Calculated properties

Calculations on Pb3Zn3PoO6(PO4)2 (P321) with r2SCAN shifted to the HSE06 gap yield a n_∞ of 1.97, an electronic part of the relative permittivity (ε_el) of 3.88, an index of refraction n for 589 nm light of 2.03, a long-wavelength birefringence of 0.010, an optical anisotropy Δn (589 nm) of 0.016 and an Abbe number of 21. With DFT-r2SCAN, we obtain for Y3Ag (Pnma) a ΔE_f of -0.13 eV per atom. Calculations on CuAuSi2 (P2/m) with DFT-r2SCAN yield an interband contribution to ε_2 at 0.5 eV of 8.5, an interband contribution to ε_2 at 0.75 eV of 12, an interband contribution to ε_2 at 1 eV of 17, an interband contribution to ε_2 at 1.25 eV of 21, an interband contribution to ε_2 at 1.5 eV of 18 and an interband contribution to ε_2 at 2 eV of 15. With DFT-r2SCAN, we obtain for Ag2Zn2Al (C2/c) a ΔE_f of -0.03 eV per atom. Calculations on Hf2Zr7 (P-62m) with DFT-r2SCAN yield a N(E_F) including spin-orbit coupling of 1.08 per eV per atom and a cohesive energy with SOC of 5.65 eV per atom. With DFT-r2SCAN, we obtain for MnAgZn2 (Fm-3m) a net magnetic moment μ of 0.99 μB per atom. With DFT-r2SCAN, we obtain for NaRa3RuO6 (R-3c) a minimum ruthenium–oxygen bond distance d_min of 1.99 angstrom, a minimum sodium–oxygen bond distance d_min of 2.44 angstrom and a minimum radium–oxygen bond distance d_min of 2.79 angstrom. With r2SCAN+rVV10, we obtain for La5Se5S (C2/m) a shear modulus μ of 30.5 GPa, an E of 78.6 GPa, a transverse contraction ratio of 0.29, a density ρ of 5.68 g/cc, a bulk modulus under hydrostatic loading of 62.0 GPa and an A^U of 2.3. With DFT-r2SCAN, we obtain for Rh10As4P (R-3m) (remark: metallic, and in good metals electrons carry most of the heat) a B/G of 2.70, a longitudinal speed of sound of 5.69 km s⁻¹, a transverse elastic wave velocity v_t of 2.83 km s⁻¹, a Debye sound velocity v_D of 3.18 km s⁻¹, a Debye temperature (Θ_D) of 383 K and a κ_L,min of 1.0 W m⁻¹ K⁻¹. Calculations on AlTi2V2N3 (P63/mmc) with DFT-r2SCAN yield a nitrogen 2p occupation number per atom of 4.2 and a band center ε_2p − E_F of occupied N states of -6.03 eV. With DFT-r2SCAN, we obtain for PrIr2Ge2 (P4/nmm) a reflectance at a wavelength of 450 nm of 43 %, a reflectance at a wavelength of 550 nm of 51 %, a reflectance at a wavelength of 633 nm of 52 % and a reflectance at a wavelength of 650 nm of 52 %. With DFT-r2SCAN, we obtain for ScNiZn3 (Pm-3m) a mean Bader basin volume V_Bader of Sc of 11.1 Å³, a mean Bader basin volume V_Bader of Ni of 14.9 Å³ and a mean Bader basin volume V_Bader of Zn of 16.1 Å³. Calculations on LaPtGa4 (Cmcm) with DFT-r2SCAN yield a second-order elastic constant C11 of 168 GPa, a second-order elastic constant C12 of 48.3 GPa, a second-order elastic constant C13 of 80.0 GPa, a second-order elastic constant C22 of 164 GPa, a second-order elastic constant C23 of 45.1 GPa and a second-order elastic constant C33 of 138 GPa. With r2SCAN+U shifted to the HSE06 gap, we obtain for CsFeO4 (Pnma) an a-axis refractive index at 589 nm of 1.46, an index of refraction along b at a wavelength of 589 nm of 1.13 and a refractive index at 589 nm for light polarized along c of 1.51. Calculations on Na3Ce2AgSe6 (C2/m) with DFT-HSE06 yield a computed electronic band gap of 1.50 eV. With r2SCAN+rVV10, we obtain for Sr2LaGaO (P4/mmm) a mean Bader basin volume V_Bader of Sr of 20.2 Å³, a mean Bader basin volume V_Bader of La of 27.1 Å³, a mean Bader basin volume V_Bader of Ga of 46.6 Å³ and a mean Bader basin volume V_Bader of O of 14.5 Å³. Calculations on Rb2Ac2HfSe6 (C2/m) with r2SCAN+rVV10 yield a minimum hafnium–selenium bond distance d_min of 2.70 angstrom, a minimum actinium–selenium bond distance d_min of 3.08 angstrom and a minimum rubidium–selenium bond distance d_min of 3.41 angstrom. With DFT-r2SCAN, we obtain for Sn2O(C4O4)·H2O (C2/m) a bandgap (r2SCAN, SOC not included) of 2.34 eV. Calculations on ReAl6 (Cmcm) with DFT-r2SCAN yield an EFG V_zz (Re) of -3.53 ×10²¹ V/m², a Re quadrupolar asymmetry parameter η_Q of 0.29, a Re NQCC (absolute value) of 166 MHz and a highest Re NQR frequency of 48.9 MHz. Calculations on Cs2Sr2PuO6 (C2/m) with r2SCAN+U yield an energy above the ground-state hull of 32 meV per atom and a density ρ of 5.52 g/cc. With DFT-r2SCAN, we obtain for cadmium arsenate (P-1) a ΔE_f of -1.42 eV per atom. Measurements on Cd3(AsO4)2 (phase not stated) find a formation enthalpy of -1.5421 eV/atom (298.15 K). With DFT-r2SCAN, we obtain for MnAg3Au4 (I4/mmm) a d(log moment)/d(log volume) of 0.16 and a bulk modulus under hydrostatic loading of 125 GPa. Calculations on Ni3PdSi4 (P21/m) with DFT-r2SCAN yield an interband contribution to ε_2 at 0.5 eV of 31, an interband contribution to ε_2 at 0.75 eV of 19, an interband contribution to ε_2 at 1 eV of 14, an interband contribution to ε_2 at 1.25 eV of 13, an interband contribution to ε_2 at 1.5 eV of 15 and an interband contribution to ε_2 at 2 eV of 19. With DFT-r2SCAN, we obtain for TmAlGe (Cmcm) a ΔE_f of -0.71 eV per atom. Calculations on BiCo2F9 (C2) with DFT-HSE06 yield a computed electronic band gap of 3.32 eV. With r2SCAN+rVV10, we obtain for Cs2LiScSb2 (Ibam) a computed direct gap E_g^dir of 1.24 eV and a computed fundamental gap including spin–orbit effects of 1.18 eV. With DFT-r2SCAN, we obtain for PdCu2Au2Zn2 (C2/m) a reflectance at a wavelength of 450 nm of 51 %, a reflectance at a wavelength of 550 nm of 64 %, a reflectance at a wavelength of 633 nm of 75 % and a reflectance at a wavelength of 650 nm of 77 %. With DFT-r2SCAN, we obtain for Y2Pt4AgGa3 (P-4m2) a mean Bader basin volume V_Bader of Y of 15.4 Å³, a mean Bader basin volume V_Bader of Pt of 23.6 Å³, a mean Bader basin volume V_Bader of Ag of 18.4 Å³ and a mean Bader basin volume V_Bader of Ga of 14.2 Å³. With DFT-r2SCAN, we obtain for 193Ir Mössbauer spectroscopy of LaIr2B2C (I4/mmm) a δ_IS (Ir, rel. to Ir metal) of 0.47 mm/s. With DFT-HSE06, we obtain for Cs3Mn2Cl2F5 (I4/mmm) a magnitude of the largest Mn magnetic moment within atomic spheres of 4.24 Bohr magnetons. Calculations on CuMg30VO32 (Pmmm) with r2SCAN+U yield a DOS effective mass m_d* of the conduction band of 7.1 m₀, a N_c at 300 K of 4.8e+20 per cm³, an energy separation to the next conduction band of the same spin of 1.79 eV, a ΔE from CBM to opposite-spin CBM of 1.22 eV, a density of states effective mass of holes of 12 m₀ and an effective density of states in the valence band at 300 K of 1e+21 per cm³. Calculations on NbMn4Ir (F-43m) with DFT-r2SCAN yield a Nb-4d N(E_F) per eV per Nb atom of 0.50, a Mn-3d N(E_F) per eV per Mn atom of 0.56 and an Ir-5d N(E_F) per eV per Ir atom of 0.38.